First-principles data

[DFT-PBEsol] Ta substituting for Al at the Σ11 (113)[1-10] symmetric tilt grain boundary in L12 Al3Sc, one solute atom per 1.11 nm² (remark: not checked against measurements): free-surface minus interface segregation energy per solute atom (Rice-Wang, negative = embrittling), with the solute at its as-cleaved surface site = 2.18 eV
[DFT-r2SCAN] Sn at the coincidence interface of Ru(0001) with Ti-terminated TiN(111), one solute atom per 1.01 nm², matched at 16:13 surface cells, rotated by 13.9°, TiN strained by 0.3% and 0.3% (remark: not checked against measurements; an idealized interface, with no sites tried inside the TiN; the conductor would break within itself first): free-surface segregation energy of a solute from a substitutional site in bulk Ru to the Ru fracture surface (negative if bound) = -2.49 eV
[DFT (LDA)] Be-doped polar orthorhombic Hf0.5Zr0.5O2 (Pca2₁) with Be on 3.12% of cation sites and charge-compensating vacancies on 1.56% of O sites, -2% biaxially strained (111) film, disorder represented by a single Zr16Hf15BeO63 SQS, concerted polarization flip along the tetragonal pathway (remark: not checked against measurements; the tetragonal structure is distorted): polarization reversal barrier = 34.8 meV per formula unit, relative energy of the reversed state (initial state = 0, dopants not redistributed) = 17.1 meV per formula unit, spontaneous polarisation along c, taken as half the switched charge = 47.3 μC cm⁻²
[RPBE//r2SCAN+rVV10] clean Ni(111), etch step Cl2(g) → 2 Cl (each on 3 Ni) (Cl2 breaking its Cl-Cl bond), surface unit cell of 0.83 nm² (remark: not checked against measurements): reaction energy relative to the separated reactants = -3.42 eV
[rev-vdW-DF2] α-cristobalite SiO2(101) with a single-silanol density of 4.9 nm⁻², band of the O-H stretch of OH bonded to Zr (one mode per cell) at the reacting site after the step Zr-O-H* + HfCl4 → Zr-O-HfCl3* + HCl (earlier: ZrCl4 binds at O-H and loses Cl as HCl, then H2O replaces the grafted group's Cl with OH, releasing HCl (three times)), 1.6 nm² supercell (remark: the product may have lower forms): average interatomic distance in the bonds that stretch = 0.970 angstrom
[rev-vdW-DF2] atomic C adsorbed on Si-terminated TaSi2(10-12) precovered with 15.7 Si per nm², 1.53 nm² cell (remark: the surface itself rearranges; the layer rearranges into a lower form than its reference; an adsorbed state may be short-lived; the layer has a lower arrangement that the search missed; the layer is metastable): d_min(C–Si), adsorbate C to surface Si = 1.82 angstrom
[PBEsol + Kubo-Greenwood] Ir in Fm-3m, Mo randomly substituted for Ir, defect-to-lattice-site ratio 5.8:100, frozen ions, orientationally averaged (remark: spin-orbit coupling, which is left out, would probably raise it): ρ_res = 10.5 micro-ohm cm, ρ_res/c (c = defect concentration) = 1.8 μΩ cm per % of sites
[DFT-HSE06] monoclinic HfO2, N(O)–N(O), first O site 3-coordinate by Hf, mean 2.08 Å, second O site 3-coordinate by Hf, mean 2.08 Å, spin-only moments 2 μB (charge +2) and 1 μB (charge +1) (remark: the spin is unsure; such energies were too low in their lab check): vertical emission energy for recombination of a conduction band electron with the defect in charge state +2 = 1.96 eV, vertical electron photoionization energy of the defect in charge state +1 = 4.48 eV
[DFT-r2SCAN] molybdenite (MoS2) in P63/mmc, C(S)–Ti(Mo), 2H polytype, at the measured lattice, charge 0, Cs symmetry, local vibrational mode: the 2nd highest of 3: harmonic frequency ω = 599 1/cm, harmonic frequency with ¹³C substituted for ¹²C at the defect C atom = 580 1/cm
[ωB97M-V/C-PCM//B3LYP-D4 with no outer waters] formation of [Fe(C2H3O2)2(H2O)4] from [Fe(C2H3O2)(H2O)5]⁺ and C2H3O2⁻ in aqueous solution with loss of H2O, ligand, in any protonation state: acetate (remark: the same calculation in ωB97M-V/SMD missed its lab check): decadic logarithm of the complexation constant at 25 °C = 9.4
[r2SCAN+rVV10] hydroxylated α-Al2O3(0001) (15.3 bridging OH nm⁻²), reaction O-H* + LaCp3 → O-La(C5H5)2* + CpH (first ligand exchange), 1.37 nm² surface cell: ε_HOMO of the product slab relative to the vacuum level after removal of any volatile product = -5.10 eV, energy of the slab's lowest unoccupied state relative to the vacuum level after reaction and removal of any gas-phase product = -1.70 eV, outward dipole moment change Δμ per cell after the reaction step, relative to the surface before it, excluding any gas-phase product = -0.89 e Å
[r2SCAN + T-matrix and Boltzmann transport] cubic In2O3, Ba(In), S6 site of the In sublattice, net charge -1, 1x10^20 defects per cm^3, ignoring scattering by free electrons and holes (remark: this method missed its lab check on dopants that give free carriers): average defect scattering rate of 0.5 THz phonons from mass contrast alone = 0.00061 ns⁻¹, average defect scattering rate of 1 THz phonons from mass contrast alone = 0.010 ns⁻¹, average defect scattering rate of 1.5 THz phonons from mass contrast alone = 0.060 ns⁻¹, average defect scattering rate of 2 THz phonons from mass contrast alone = 0.26 ns⁻¹, average defect scattering rate of 3 THz phonons from mass contrast alone = 4.7 ns⁻¹, average defect scattering rate of 4 THz phonons from mass contrast alone = 3.5 ns⁻¹
[transition-state theory on PBEsol with r2SCAN+rVV10's prefactor] isolated Ga adatom on graphene (remark: the same calculation in r2SCAN+rVV10 missed its lab check on barriers; only a scale, as the barrier is under 3 kT): single-path hopping rate in the most favorable direction at 400 °C = 1.5e+11 s⁻¹
[LAK on r2SCAN geometries] rutile-phase GeO2 (space group P42/mnm) with 2.08% of the Ge atoms replaced by Ce (7.5×10²⁰ cm⁻³), neutral dopant superlattice, lattice fixed at the undoped r2SCAN value, D2h site, without SOC (remark: not checked against measurements; another form is close in energy, and other methods may prefer it): mean energy of the second-lowest Ce f level in the conduction band (above the valence band edge) = 3.55 eV, bottom of the second-lowest Ce f level in the conduction band (above the valence band edge) = 3.39 eV, top of the second-lowest Ce f level in the conduction band (above the valence band edge) = 3.70 eV, filling of the second-lowest Ce f level in the conduction band = 0.0 %, share on Ce of the second-lowest Ce f level in the conduction band = 84 %
[RPBE on rescaled rev-vdW-DF2 geometries] inward diffusion of N at the Al-terminated RuAl(100) surface, the most weakly bound atom of an adsorbed layer of 9.8 N atoms/nm² (7 per cell), with the others left on the surface, from its most stable site up to 2.15 Å deep to that 2.15 to 4.3 Å deep (remark: not checked against measurements; the saddle leads to a state with another adatom moved; not the effective barrier, as the route passes a lower minimum that would trap the atom): saddle-point energy relative to the initial site, ZPE not included = 1.62 eV
[DFT-HSE06] monoclinic ZrO2 in P21/c, Ru on Zr's site, charge 0, spin 1, about C1 symmetry, nucleus: Zr with 7 O at 2.05 to 2.26 Å, 3.17 Å from the atom with the most spin: Voronoi atomic spin population ρ = 0.002 electrons, s-projected spin magnetization within the atom's PAW sphere = 0.003 electrons, spin-up minus spin-down p occupation in the atom's PAW sphere = 0.001 electrons
[DFT-r2SCAN] CaSi in Cmcm, interstitial O next to a vacancy of Ca, in a hole beside the vacant site: ΔV_rel, 192-site supercell = 3.7 Å³, minimum interatomic distance between the defect atom and Si = 1.70 angstrom, offset of the O atom from the centre of the vacant lattice site = 3.49 angstrom, QTAIM charge of the O defect atom = -1.64 e
[DD-r2SCAN] Cu2O in Pn-3m, Mg(Cu), total magnetization (μB): 0 for q = +1, 1 for q = 0 (remark: it has rearranged away from the named sites; such values missed their lab check): vertical emission energy for recombination of a conduction band electron with the defect in charge state +1 = 0.52 eV, vertical electron photoionization energy of the defect in charge state 0 = 0.80 eV, vertical optical emission energy, defect to valence band, charge 0 before capture = 1.34 eV, optical ionization energy (vertical) for hole detrapping from charge +1 = 1.63 eV
[TASK] Ti on Si's site with added H near the interface of nitrided SiO2 on the polar faces of 4H-SiC, depth 3.1 Å into 4H-SiC measured from interface 1, the (0001) Si face of 4H-SiC facing nitrided SiO2 (remark: one site in one model; shallow levels aren't counted; its depth differs with its charge): lowest-formation-energy charge state with the Fermi level at the valence band edge of 4H-SiC = 1 e, stable charge state at the CBM of 4H-SiC = -1 e
[rev-vdW-DF2] reaction Ru(C2H5)Cp(CO)2* + O* → Ru(C2H5)(CO)2* + cyclo[CH(O)CHCHCHCH]* on Ru(10-11) (remark: this method puts whole depositions too far uphill): ΔrE for separately adsorbed species = -0.25 eV
[DFT-r2SCAN] N on O's site with added H near the interface of amorphous HfO2 on amorphous InGaZn4O7, 0.5 Å into the amorphous InGaZn4O7 from interface 1 (remark: one site in one model; the defect moves or rebonds away from this site; its depth differs with its charge; the passivant doesn't stay bonded at the defect; includes a wider rearrangement of the stack; not checked against measurements): hydrogen binding energy with respect to interstitial H 5.8 Å into amorphous InGaZn4O7 (positive = bound), Fermi level at the valence-band maximum of amorphous InGaZn4O7 = -0.21 eV
[binary-encounter-Bethe (BEB) theory on G0W0 levels//ωB97X-D3(BJ)] gaseous CoCl2(AsH3), name: (arsine)dichlorocobalt (remark: not checked against measurements): peak electron-impact total ionization cross section (TICS) = 14.7 Å², electron ionization (EI) cross-section peak energy = 76 eV
[RPBE//rev-vdW-DF2] Si2Cl6 adsorbed on Si-terminated tetragonal MoSi2(112) precovered with 3.0 (Cp) per nm², 1.65 nm² surface supercell (remark: the same calculation in rev-vdW-DF2 missed its lab check on clean surfaces; the search may have missed a lower arrangement of the layer): adsorption energy E_ads (negative = bound) = 0.43 eV
[LAK on r2SCAN geometries] amorphous In-Zn oxide (In:Zn = 1:2), O atom (bonded to 1 In and 3 Zn; 3.40 Å from the defect) at an O vacancy (charge +2; the missing O was bonded to 1 In and 3 Zn; nearest metals Zn at 2.5 Å, In at 2.8 Å, Zn at 2.9 Å, Zn at 3.0 Å and Zn at 3.1 Å) (remark: such values missed their lab check; a learned potential made the glass): C_Q(¹⁷O) = 1.76 MHz
[r2SCAN on HSE06 geometries] β-Si3N4, Ag(Si), charge -2, spin 1/2, about Cs symmetry, nucleus: N with 2 Si at 1.66 to 1.67 Å and 1 Ag at 2.04 Å, 2.04 Å from the atom with the most spin (remark: in a test radical the isotropic part was over 25% off the all-electron value): a_iso(¹⁴N) = 47.7 MHz, ¹⁴N anisotropic hyperfine constant b (A∥ = a + 2b) = 14.9 MHz
[DFT-HSE06] Si, Ga(Si)–Se(Si), charge 0, spin 1/2, about C3v symmetry, nucleus: Ga with 3 Si at 2.38 Å and 1 Se at 2.63 Å, part of the defect, 4.11 Å from the atom with the most spin (remark: probably depends on the cell's size): Voronoi atomic spin population ρ = 0.026 electrons, s-projected spin magnetization within the atom's PAW sphere = 0.001 electrons, spin-up minus spin-down p occupation in the atom's PAW sphere = 0.014 electrons
[r2SCAN with spin–orbit coupling] HfAu3 in Pmmn, a < b setting (remark: not checked against measurements): ρ₀λ product along a (constant mean free path approximation) = 16.9 ×10⁻¹⁶ Ω m², ρλ along the b axis at constant λ = 10.1 ×10⁻¹⁶ Ω m², ρ₀λ product along c (constant mean free path approximation) = 23.7 ×10⁻¹⁶ Ω m², (ρ₀λ)_avg, average over transport directions, constant mean free path = 15.0 ×10⁻¹⁶ Ω m²
[ωB97M-V with measured sublimation enthalpies and rev-vdW-DF2's formation energy of the solid] reaction Co(iPr-amd)2(g) + 4 SiH3Cl(g) → CoSi2(s) + 2 HiPr-amd(g) + 2 SiCl2(g) + 5 H2(g), HiPr-amd: N,N'-diisopropylacetamidine, iPr-amd: N,N'-diisopropylacetamidinate (remark: this method missed its lab check): ΔrH(298 K) = -0.19 eV
[LAK on r2SCAN geometries] amorphous phase of In-Ga-Zn-O with 5:1:3 cation stoichiometry, O atom (bonded to 2 In and 1 Ga; 3.18 Å from the defect) at an O vacancy with one H 2.5 Å away (charge -1; as H on metal; the missing O was bonded to 3 In and 1 Zn; the metals nearest to the vacant site are In at 1.6 Å, In at 1.8 Å, Zn at 2.7 Å, In at 2.7 Å and In at 3.3 Å) (remark: such values missed their lab check; a learned potential made the glass; metals trap two of the electrons, and in HSE06 such forms are almost never as stable as charge +1): C_Q(¹⁷O) = 3.35 MHz
[r2SCAN with HSE06 band edges] luzonite Ga3AlAs4 in P-43m, F on As's site, an ordered alloy: transition level ε(0/2+) measured from the VBM = 0.65 eV, transition level ε(0/2+) measured down from the CBM = 1.02 eV
[LAK on r2SCAN geometries] amorphous In-Ga oxide (In:Ga = 1:1), Ga atom (bonded to 4 O; 3.53 Å from the defect) at an O vacancy holding one H (charge +1; as H on metal; the missing O was bonded to 1 In and 2 Ga; nearest metals Ga at 1.9 Å, In at 2.2 Å, Ga at 2.4 Å, Ga at 2.9 Å and Ga at 3.5 Å) (remark: such values missed their lab check; a learned potential made the glass): quadrupole interaction constant C_Q of the ⁷¹Ga nucleus = 14.9 MHz
[DFT-r2SCAN] an N vacancy with added H near the interface of Si3N4 on the polar faces of GaN, 1.4 Å into the GaN from interface 1, the Ga face, (0001), of GaN against Si3N4 (remark: one site in one model; the passivant doesn't stay bonded at the defect; its depth differs with its charge; not checked against measurements): passivation energy referenced to molecular H2 (negative = exothermic, EF at mid-gap of GaN) = -0.42 eV